Simulation summary

We ran DFT (PBEsol) on MgCu<sub>2</sub>WO<sub>6</sub> (R3, No. 146) and found that its elastic tensor component C<sub>44</sub> is 50.66 GPa, its maximum site-projected spin moment is 0.658 μ_B, its polycrystalline Poisson's ratio ν (Hill average) is 0.341, its aggregate compressional wave velocity V<sub>P</sub> is 5.662 km s⁻¹, its polycrystalline transverse sound velocity is 2.778 km s⁻¹ and its Debye characteristic temperature from elastic data is 423.6 K.

When Ga<sub>5</sub>B<sub>3</sub>Sb<sub>8</sub> (R3m, No. 160) is calculated with PET-MAD-S 1.6 (machine-learned potential), the elastic tensor component C<sub>44</sub> is 35.87 GPa, the polycrystalline Poisson's ratio ν (Hill average) is 0.239, the Vickers hardness predicted by an empirical model is 5.889 GPa, the aggregate compressional wave velocity V<sub>P</sub> is 4.463 km s⁻¹, the polycrystalline transverse sound velocity is 2.612 km s⁻¹ and the Debye characteristic temperature from elastic data is 296.5 K.

We ran PET-OMat-S (machine-learned potential) on Ge<sub>8</sub>S<sub>3</sub>SeTe<sub>4</sub> (R-3m, No. 166) and found that its elastic tensor component C<sub>44</sub> is 46.61 GPa, its polycrystalline Poisson's ratio ν (Hill average) is 0.234, its aggregate compressional wave velocity V<sub>P</sub> is 3.851 km s⁻¹, its polycrystalline transverse sound velocity is 2.269 km s⁻¹ and its Debye characteristic temperature from elastic data is 260.0 K.

We ran PET-OMAD-S (machine-learned potential) on YAgZn (P-6m2, No. 187) and found that its elastic tensor component C<sub>44</sub> is 20.37 GPa, its maximum phonon frequency at Γ (simulation cell) is 182.1 cm-1, its polycrystalline Poisson's ratio ν (Hill average) is 0.339, its aggregate compressional wave velocity V<sub>P</sub> is 3.812 km s⁻¹, its polycrystalline transverse sound velocity is 1.881 km s⁻¹ and its Debye characteristic temperature from elastic data is 230.8 K.